Computed values

Pt2Al3 (space group P-3m1), Hf_{Al} (6-fold site), sublattice concentration 1/18 by PBEsol → substitutional energy 0.93 eV
TiAl2 (space group C2/m), Pb_{Ti}, sublattice concentration 1/18 by vdW-DF-C09 (remark: doubtful: it includes the strain energy of another functional's geometry) → substitutional energy 3.43 eV
scandium orthoaluminate perovskite (space group Pnma), Li_{Sc}, sublattice concentration 1/8 by r2SCAN → substitutional energy 8.83 eV
Pt2SSe2Te (space group Pm), Sb substituting for Te (site 2 of 2), 1 in 4 by rev-vdW-DF2 (remark: doubtful: it includes the strain energy of another functional's geometry) → substitutional energy 0.27 eV